Y–Hf pair (neutral atoms, isolated), pair energy minus the sum of the isolated-atom energies, lowest state found | scalar-relativistic r2SCAN (remark: not checked against measurements) | E_int at R = 0.8 Å: 574.2 eV | E_int at R = 0.9 Å: 352.5 eV | E_int at R = 1 Å: 219.9 eV
Nb–Rh pair (neutral atoms, isolated), pair energy minus the sum of the isolated-atom energies, lowest state found | scalar-relativistic Hartree-Fock (remark: not checked against measurements) | E_int at R = 1.3 Å: 41.86 eV | E_int at R = 1.4 Å: 25.15 eV | E_int at R = 1.5 Å: 14.81 eV | E_int at R = 1.6 Å: 8.693 eV | E_int at R = 1.8 Å: 3.304 eV | E_int at R = 2 Å: 1.827 eV
an isolated pair of neutral N and Al atoms, lowest electronic state found, relative to the separate atoms | scalar-relativistic CCSD(T) (remark: not checked against measurements) | E_int at R = 0.3 Å: 981.0 eV | E_int at R = 0.35 Å: 680.3 eV | E_int at R = 0.4 Å: 480.7 eV | E_int at R = 0.45 Å: 346.2 eV | E_int at R = 0.5 Å: 254.2 eV | E_int at R = 0.6 Å: 145.3 eV
Ti–Re pair (neutral atoms, isolated), pair energy minus the sum of the isolated-atom energies, lowest state found | scalar-relativistic CCSD(T) (remark: not checked against measurements; lacks spin-orbit coupling, which matters here) | E_int at R = 1 Å: 126.1 eV | E_int at R = 1.1 Å: 74.07 eV | E_int at R = 1.2 Å: 42.38 eV | E_int at R = 1.3 Å: 22.89 eV | E_int at R = 1.4 Å: 11.14 eV | E_int at R = 1.5 Å: 4.368 eV
F–Ne pair (neutral atoms, isolated), pair energy minus the sum of the isolated-atom energies, lowest state found | scalar-relativistic Hartree-Fock (remark: not checked against measurements) | E_int at R = 0.7 Å: 74.33 eV | E_int at R = 0.8 Å: 45.49 eV | E_int at R = 0.9 Å: 30.40 eV | E_int at R = 1 Å: 22.47 eV | E_int at R = 1.1 Å: 16.71 eV | E_int at R = 1.2 Å: 10.70 eV
H–I pair (neutral atoms, isolated), pair energy minus the sum of the isolated-atom energies, lowest state found | scalar-relativistic PBE0 (remark: not checked against measurements) | E_int at R = 0.05 Å: 9857.4 eV | E_int at R = 0.07 Å: 6149.8 eV | E_int at R = 0.1 Å: 3567.1 eV | E_int at R = 0.125 Å: 2468.3 eV | E_int at R = 0.15 Å: 1804.6 eV | E_int at R = 0.2 Å: 1079.4 eV
isolated S⁰–S⁰ atom pair, pair energy minus the sum of the isolated-atom energies, lowest state found | scalar-relativistic ωB97M-V (remark: not checked against measurements) | E_int at R = 0.15 Å: 9260.5 eV | E_int at R = 0.2 Å: 5342.3 eV | E_int at R = 0.25 Å: 3358.6 eV | E_int at R = 0.3 Å: 2280.2 eV | E_int at R = 0.35 Å: 1658.6 eV | E_int at R = 0.4 Å: 1204.9 eV
S–K pair (neutral atoms, isolated), pair energy minus the sum of the isolated-atom energies, lowest state found | scalar-relativistic MP2 (remark: not checked against measurements) | E_int at R = 0.45 Å: 970.3 eV | E_int at R = 0.5 Å: 729.6 eV | E_int at R = 0.6 Å: 445.4 eV | E_int at R = 0.7 Å: 294.6 eV | E_int at R = 0.8 Å: 199.1 eV | E_int at R = 0.9 Å: 130.1 eV
S–Y pair (neutral atoms, isolated), pair energy minus the sum of the isolated-atom energies, lowest state found | scalar-relativistic MP2 (remark: not checked against measurements) | E_int at R = 0.2 Å: 11399.8 eV | E_int at R = 0.25 Å: 6980.5 eV | E_int at R = 0.3 Å: 4556.4 eV | E_int at R = 0.35 Å: 3152.3 eV | E_int at R = 0.4 Å: 2279.9 eV | E_int at R = 0.45 Å: 1657.3 eV
Si–La pair (neutral atoms, isolated), pair energy minus the sum of the isolated-atom energies, lowest state found | scalar-relativistic ωB97M-V (remark: not checked against measurements) | E_int at R = 2 Å: -0.766 eV | E_int at R = 2.2 Å: -2.278 eV
Na–P pair (neutral atoms, isolated), pair energy minus the sum of the isolated-atom energies, lowest state found | scalar-relativistic ωB97M-V (remark: not checked against measurements) | E_int at R = 2.4 Å: -1.282 eV
isolated Cd⁰–Cd⁰ atom pair, pair energy minus the sum of the isolated-atom energies, lowest state found | scalar-relativistic Hartree-Fock (remark: not checked against measurements) | E_int at R = 1.4 Å: 52.15 eV | E_int at R = 1.5 Å: 34.68 eV | E_int at R = 1.6 Å: 23.36 eV | E_int at R = 1.8 Å: 11.16 eV | E_int at R = 2 Å: 5.648 eV | E_int at R = 2.2 Å: 2.972 eV
Pd–Cd pair (neutral atoms, isolated), pair energy minus the sum of the isolated-atom energies, lowest state found | scalar-relativistic ωB97M-V (remark: not checked against measurements) | E_int at R = 0.8 Å: 603.9 eV | E_int at R = 0.9 Å: 375.3 eV | E_int at R = 1 Å: 242.8 eV | E_int at R = 1.1 Å: 158.9 eV | E_int at R = 1.2 Å: 104.5 eV | E_int at R = 1.3 Å: 68.89 eV
Mg–Ba pair (neutral atoms, isolated), pair energy minus the sum of the isolated-atom energies, lowest state found | scalar-relativistic r2SCAN (remark: not checked against measurements) | E_int at R = 1.8 Å: 9.577 eV | E_int at R = 2 Å: 5.223 eV | E_int at R = 2.2 Å: 2.892 eV | E_int at R = 2.4 Å: 1.593 eV | E_int at R = 2.6 Å: 0.877 eV | E_int at R = 2.8 Å: 0.520 eV
La–Hg pair (neutral atoms, isolated), pair energy minus the sum of the isolated-atom energies, lowest state found | scalar-relativistic LDA (remark: not checked against measurements) | E_int at R = 0.4 Å: 9369.5 eV | E_int at R = 0.45 Å: 6566.2 eV | E_int at R = 0.5 Å: 4755.2 eV | E_int at R = 0.6 Å: 2622.6 eV | E_int at R = 0.7 Å: 1508.8 eV | E_int at R = 0.8 Å: 913.0 eV
an isolated pair of neutral H and Ag atoms, lowest electronic state found, relative to the separate atoms | scalar-relativistic ωB97M-V (remark: not checked against measurements) | E_int at R = 0.05 Å: 8839.0 eV | E_int at R = 0.07 Å: 5520.9 eV | E_int at R = 0.1 Å: 3212.9 eV | E_int at R = 0.125 Å: 2219.0 eV | E_int at R = 0.15 Å: 1610.0 eV | E_int at R = 0.2 Å: 947.6 eV